Calculated properties

Formula & Case & Functional & Remark & Result \\
\hline
amorphous InGaZnO4 & Zn atom (bonded to 5 O; to 4 O without the defect; 3.52 Å from the defect) at an O vacancy (charge +2; the missing O was bonded to 1 Ga and 3 Zn; nearest metals Zn at 2.1 Å, Zn at 2.1 Å, Ga at 2.1 Å, Zn at 2.3 Å and Ga at 3.1 Å) & r2SCAN & such values missed their lab check; a learned potential made the glass & ⁶⁷Zn NMR quadrupolar coupling parameter C_Q 15.9 MHz; quadrupolar asymmetry 0.19 \\
amorphous In-Zn oxide (In:Zn = 1:3) & Zn atom (bonded to 4 O; to 5 O without the defect; 2.70 Å from the defect) at an O vacancy holding two H (charge +2; as one H on metal and a hydroxyl; the missing O was bonded to 1 In and 3 Zn; nearest metals Zn at 1.9 Å, Zn at 1.9 Å, In at 2.4 Å, Zn at 2.5 Å and Zn at 3.0 Å) & LAK on r2SCAN geometries & such values missed their lab check; a learned potential made the glass & ⁶⁷Zn NMR quadrupolar coupling parameter C_Q 21.0 MHz \\
amorphous mixed oxide of indium, gallium and zinc in the atomic proportions 1:4:1 & Zn atom (bonded to 4 O; 2.91 Å from the defect) at an O vacancy holding one H (charge -1; as H on metal; the missing O was bonded to 1 In and 2 Ga; nearest metals Ga at 1.5 Å, In at 1.6 Å, Ga at 2.3 Å, Ga at 3.3 Å and Zn at 3.6 Å) & r2SCAN & such values missed their lab check; a learned potential made the glass; metals trap two of the electrons, and in HSE06 such forms are almost never as stable as charge +1 & ⁶⁷Zn NMR quadrupolar coupling parameter C_Q -21.9 MHz; quadrupolar asymmetry 0.76 \\
amorphous mixed oxide of indium, gallium and zinc in the atomic proportions 1:1:2 & Zn atom (bonded to 5 O; to 4 O without the defect; 2.05 Å from the defect) at an O vacancy (charge +2; the missing O was bonded to 1 In and 3 Zn; nearest metals Zn at 2.0 Å, Zn at 2.0 Å, Zn at 2.3 Å, In at 2.4 Å and In at 3.3 Å) & HSE06 on r2SCAN geometries & such values missed their lab check; a learned potential made the glass; includes a lasting rearrangement of the glass; the sign means little, as η is near 1 & ⁶⁷Zn NMR quadrupolar coupling parameter C_Q -15.5 MHz \\
amorphous mixed oxide of indium, gallium and zinc in the atomic proportions 5:1:6 & Zn atom (bonded to 4 O; to 5 O without the defect; 2.57 Å from the defect) at an O vacancy (charge +2; the missing O was bonded to 2 In and 2 Zn; nearest metals Zn at 1.9 Å, In at 2.2 Å, In at 2.3 Å, Zn at 2.6 Å and Ga at 3.2 Å) & LAK on r2SCAN geometries & such values missed their lab check; a learned potential made the glass & ⁶⁷Zn NMR quadrupolar coupling parameter C_Q 25.3 MHz \\